Crystal	Case	Functional	Remark	Adsorption free energy in the harmonic approximation at 200 °C and 10 Pa [eV]	Adsorption free energy in the harmonic approximation at 300 °C and 10 Pa [eV]	Adsorption free energy in the harmonic approximation at 400 °C and 10 Pa [eV]
CH3CHO adsorbed on the Mo(110) surface	-	r2SCAN+rVV10//rev-vdW-DF2	the same calculation in rev-vdW-DF2 missed its lab check on binding energies	-1.08	-0.81	-0.54
CH3C(CH2)NCCH2 adsorbed on Si-terminated NiSi2(111)	-	optB88-vdW//rev-vdW-DF2	the same calculation in rev-vdW-DF2 missed its lab check on binding energies	-0.87	-0.55	-0.24
Ir(C2H4)2Cp adsorbed on Ir(211)	-	RPBE//rev-vdW-DF2	the same calculation in rev-vdW-DF2 missed its lab check on binding energies; some starts fell apart, so it may be short-lived	0.59	0.93	1.26
HF on the mixed silicon/titanium-terminated Ti5Si3 (0001) surface	-	rev-vdW-DF2	this method missed its lab check on binding energies; the program warned about an electronic state	0.45	0.66	0.87
SiF3N(CH3)2 on the mixed nickel/silicon-terminated NiSi (111) surface	-	rev-vdW-DF2	this method missed its lab check on binding energies	0.74	1.02	1.30
TiCl4/TiSi(210) adsorption system (Si-terminated surface, crystal axes chosen so that b < c < a)	-	RPBE//rev-vdW-DF2	the same calculation in rev-vdW-DF2 missed its lab check on binding energies	0.56	0.83	1.10
atomic Cl adsorbed on Si-terminated ZrSi2(021) (axes c < a < b)	-	rev-vdW-DF2	this method missed its lab check on binding energies	-2.94	-2.73	-2.52
CH2CCH2 adsorbed on the Ru(0001) surface	-	rev-vdW-DF2	this method missed its lab check on binding energies	-1.30	-1.03	-0.77
SiH2I2 adsorbed on Si-terminated MnP-type RhSi(011) (axes b < a < c)	-	rev-vdW-DF2	this method missed its lab check on binding energies; some starts fell apart, so it may be short-lived	0.50	0.76	1.02
adsorbed SiI3OH on Si-terminated Mo5Si3(110)	-	r2SCAN+rVV10//rev-vdW-DF2	the same calculation in rev-vdW-DF2 missed its lab check on binding energies	0.38	0.67	0.96
SiCl3I adsorbed on Si-terminated HfSi(210) (axes b < c < a)	-	optB88-vdW//rev-vdW-DF2	the same calculation in rev-vdW-DF2 missed its lab check on binding energies; an adsorbate has partly split	-0.96	-0.71	-0.46
atomic F adsorbed on Si-terminated C54-TiSi2(111)	-	RPBE//rev-vdW-DF2	the same calculation in rev-vdW-DF2 missed its lab check on binding energies	-3.68	-3.48	-3.27
c-C(CHCH3)CHCHCHCH on IrAl(110) with mixed Al/Ir termination	-	RPBE//rev-vdW-DF2	the same calculation in rev-vdW-DF2 missed its lab check on binding energies	0.59	0.89	1.18
CH3C(CH2)OH adsorbed on Co/Si-terminated CoSi2(110)	-	r2SCAN+rVV10//rev-vdW-DF2	the same calculation in rev-vdW-DF2 missed its lab check on binding energies	-0.11	0.18	0.47
HF adsorbed on Si-terminated NbSi2(10-12)	-	rev-vdW-DF2	this method missed its lab check on binding energies	0.72	0.91	1.09
MoOCl2 adsorbed on the Si-terminated (112) surface of tetragonal MoSi2	-	RPBE//rev-vdW-DF2	the same calculation in rev-vdW-DF2 missed its lab check on binding energies; some starts fell apart, so it may be short-lived	-1.08	-0.78	-0.48
Al(C2H5)Br2 on the mixed aluminum/scandium-terminated Al3Sc (111) surface	-	r2SCAN+rVV10//rev-vdW-DF2	the same calculation in rev-vdW-DF2 missed its lab check on binding energies; some starts fell apart, so it may be short-lived	-0.77	-0.50	-0.23
CH4 adsorbed on Ni-terminated δ-Ni2Si(100) (axes b < a < c)	-	r2SCAN+rVV10//rev-vdW-DF2	the same calculation in rev-vdW-DF2 missed its lab check on binding energies	0.54	0.72	0.89
WOF2 adsorbed on the Si-terminated (112) surface of tetragonal WSi2	-	optB88-vdW//rev-vdW-DF2	the same calculation in rev-vdW-DF2 missed its lab check on binding energies; some starts fell apart, so it may be short-lived	-1.97	-1.68	-1.40
HI adsorbed on Sc/Si-terminated ScSi(010) (axes c < a < b)	-	rev-vdW-DF2	this method missed its lab check on binding energies	0.37	0.58	0.80
Al(dmap)Cl2 adsorbed on Al/Ni-terminated NiAl(110)	dmap: 1-dimethylamino-2-propoxide	rev-vdW-DF2	this method missed its lab check on binding energies; an adsorbate has partly split	-0.34	-0.06	0.22
Al(Me-amd)I2 adsorbed on Al-terminated θ-CuAl2(001)	Me-amd: N,N'-dimethylacetamidinate	optB88-vdW//rev-vdW-DF2	the same calculation in rev-vdW-DF2 missed its lab check on binding energies	-0.40	-0.03	0.33
RuCl3 adsorbed at the Ru/Si-terminated (110) face of CsCl-type RuSi	-	RPBE//rev-vdW-DF2	the same calculation in rev-vdW-DF2 missed its lab check on binding energies	-1.24	-0.93	-0.63
HN(CH3)2 adsorbed on the W(110) surface	-	r2SCAN+rVV10//rev-vdW-DF2	the same calculation in rev-vdW-DF2 missed its lab check on binding energies	-0.27	-0.01	0.24